DFT results

B2GP-PLYP-D3(BJ)//ωB97X-D3(BJ) run on gas-phase electron-impact dissociative ionization e + IrO(OH) → Ir(OH)⁺ + O + 2e (remark: not checked against measurements) finished: minimum energy thermochemically required for the reaction at 0 K = 14.88 eV
DD-PBE0 on HSE06 geometries run on beta-Si3N4 (P63/m), C on N's site next to C on Si's site, charge +2, spin 1/2, on the N site with 3 Si at a mean 1.73 Å, about Cs symmetry, nucleus: Si with 4 N at 1.71 to 1.80 Å, 4.1 Å from the atom with the most spin, mean of 2 alike finished: ∫(ρ↑ − ρ↓) dV over the atom's Voronoi cell = 0.005 electrons
HISS run on Al-site In near the a-Al2O3/a-InGaZnO4 interface, 0.2 Å from interface 1 in a-InGaZnO4, coordinated by 5 O (remark: one site in one model; the same calculation in HSE06 missed its lab check) finished: effective correlation energy U for defect charge q = +1 = -1.06 eV
HSE06 on r²SCAN geometries run on amorphous gallium-zinc oxide (1:5 Ga:Zn), O atom (bonded to 1 Ga and 3 Zn at 1.90 to 2.03 Å), quenched sample no. 2, free of defects (remark: such values missed their lab check; a learned potential made the glass) finished: ¹⁷O quadrupolar coupling constant C_Q = -2.98 MHz
PBEsol ΔSCF on r²SCAN+rVV10 geometries run on (2×1)-reconstructed Si(100) surface with each dimer atom capped by one H, surface Si atom (bonded to 3 Si, and to Hf of the adsorbate; 0.1 Å above the adsorbate-free surface's top heavy atom) beside the adsorbed product of the step Si-H* + Hf(OMe)4 → Si-Hf(OMe)3* + MeOH, surface coverage 0.85 nm⁻² (remark: its lab check passed, but had no case like this; the product may have lower forms) finished: BE(Si 2p3/2) relative to E_vac of the surface prior to adsorption (single-line experimental calibration) = 103.68 eV, ΔBE(Si 2p3/2) vs. the substrate peak = -0.31 eV
ωB97M-V/SMD//B3LYP-D4 with 12 explicit outer waters run on [GaF(OH)(H2O)4]⁺(aq), six-coordinate octahedral, total spin 0 finished: intrinsic atomic orbital charge summed over the explicit outer waters = 0.39 e
transition-state theory on rev-vdW-DF2//r²SCAN+rVV10 run on bare C54-TiSi2(001), reaction Hf(NMe2)4 → Hf(NMe2)3* + NMe2* (Hf(NMe2)4 = tetrakis(dimethylamido)hafnium) at a full inhibitor layer of 3-hexyne (bound by hexyne → C6H9* + H*; 2.6 per nm²), 1.57 nm² cell, gas at 10 Pa (remark: not checked against measurements; the product can fall back, so it assumes a further step that takes 1 s; the slab has a lower form; with estimated vibrations) finished: log10 of the site-normalized net reaction rate in s⁻¹ at 150 °C, with competing channels neglected = -39.4, log10 of the site-normalized net reaction rate in s⁻¹ at 250 °C, with competing channels neglected = -35.5, log10 of the site-normalized net reaction rate in s⁻¹ at 350 °C, with competing channels neglected = -32.8
CCSD(T)//ωB97X-D3(BJ) run on reaction NbO(NH2)(g) → Nb(NH2)(g) + O(g) (remark: not checked against measurements; some of this molecule's thresholds have a large triples correction) finished: bond dissociation energy (BDE) at 0 K = 7.46 eV
LAK on r²SCAN geometries run on amorphous InGaZnO4 of low density (5.24 g/cm³), Ga atom (bonded to 4 O at 1.82 to 1.89 Å) (the 3rd highest in coupling of 3 such), defect-free, quenched sample 7 (remark: such values missed their lab check; a learned potential made the glass) finished: quadrupole interaction constant C_Q of the ⁷¹Ga nucleus = -17.4 MHz
r²SCAN-D4//ωB97X-D3(BJ) run on gas-phase dissociation In(acac)3 → In(acac)2 + acac, acac: acetylacetonato (remark: not checked against measurements) finished: bond dissociation energy (BDE) at 0 K = 3.77 eV
PBEsol on r²SCAN geometries run on sp²-bonded amorphous BN with a single Cu interstitial, net charge +1, mean of the cells (remark: not checked against measurements; the glass is a bond-switching model; the guest binds to a flaw of the glass in some cells; may be too low, as a lower state was found) finished: overall barrier to travel 10 Å from the most stable position = 1.86 eV
transition-state theory on rev-vdW-DF2//r²SCAN+rVV10 run on non-crystalline Al2O3 with 7.2 surface OH groups per square nanometer, reaction [C3H4F3S]* + MoO2Cl2 → Cl* + [C3H4F3S]MoO2Cl at a full inhibitor layer of CF3C2H4SH (bound by CF3C2H4SH + OH* → C3H4SF3* + H2O; 2.7 per nm²), less one molecule per cell,, at a gas pressure of 10 Pa, in a 1.11 nm² simulation cell (remark: not checked against measurements; an unconfirmed saddle; one patch of a glass that a learned potential made; other bonds change too; the slab has a lower form; with estimated vibrations) finished: kB T² d ln k/dT for the reaction from the adsorbed state at 400 °C = 0.32 eV, lg(k/s⁻¹) for the reaction starting from the adsorbed state, 400 °C = 10.8, log10 of the reactive sticking coefficient at 400 °C = 0.0